Si3CGe2 (P3m1), (11-20) surface, 7.3 Å film by DFT-PBEsol → specific surface energy 0.71 J m⁻²
Ga2Al2P3As (Pmm2) by PET-OMat-S (machine-learned potential) → volume per atom 21.5 Å3/atom
(110) CsCl-type CoFe surface, 6.0-Å-thick slab by DFT-PBE → density of states N(E) averaged over approximately EF ± 0.2 eV 0.754 states/eV per atom, spin polarisation near the Fermi level -60.09 %, highest spin magnetic moment among all atomic sites 2.894 μ_B
AgCoGaO3 (Pmn21) by r²SCAN+rVV10 → density of states N(E) averaged over approximately EF ± 0.4 eV 0.170 states/eV per atom, spin polarisation near the Fermi level -83.47 %, highest spin magnetic moment among all atomic sites 2.477 μ_B
kesterite copper zinc tin sulfide, Sb substituting for Sn (SbSn), substituted fraction x = 1/4 by DFT-PBEsol → cell parameter a 5.393 Å, c-axis length 10.77 Å, mean dopant–neighbour distance over the 4 closest atoms 2.542 Å, change in cell volume per atom 0.699 %
As4Se5S, sheet by DFT-PBE → mean nearest-neighbour distance 2.389 Å, thickness d from the bottommost to the topmost atom 2.877 Å, b-axis lattice constant 11.86 Å, mean interatomic distance between sulfur and its 2 nearest neighbouring atoms 2.311 Å, mean interatomic distance between selenium and its 2 nearest neighbouring atoms 2.440 Å
cobalt (Co), (001) film, approx. thickness 12 Å, Fe instead of the outermost Co by PW91 → density of states N(E) averaged over approximately EF ± 0.2 eV 1.272 states/eV per atom, spin polarisation near the Fermi level -71.33 %, highest spin magnetic moment among all atomic sites 2.720 μ_B
Mo4SSeTe6 (Pm), Fe substituting for Mo (FeMo) (site 1 of 4), substituted fraction x = 1/8 by DFT (LDA) (remark: doubtful: it includes the strain energy of another functional's geometry) → ΔE_sub 1.55 eV
Mg3Zn2O5 (R-3m), neutral Mg monovacancy (VMg) (site 1 of 2), periodic cell with 40 atoms by DFT (LDA) (remark: doubtful: the moment doesn't fit the electron count, so bands are partly filled on this k-mesh) → calculated largest eigenvalue gap in the neighborhood of the Fermi level 2.578 eV, calculated HOMO-LUMO energy gap ΔEHL 0.000 eV
GaAlNP (P3m1), (11-20) surface, 5.2 Å film by DFT-PBE → calculated bandgap 1.30 eV
MgHgS2 (P-4m2) by DFT-PBEsol → cell parameter a 4.113 Å, c-axis length 5.654 Å, mass per unit volume 5.018 g cm⁻³, mean nearest-neighbour distance 2.472 Å, mean interatomic distance between sulfur and its 4 nearest neighbouring atoms 2.496 Å
zirconium silicon sulfide (ZrSiS) (P4/nmm), (100)-oriented surface, 3.5-Å-thick slab by PET-MAD-S 1.6 (machine-learned potential) → specific surface energy 1.02 J m⁻²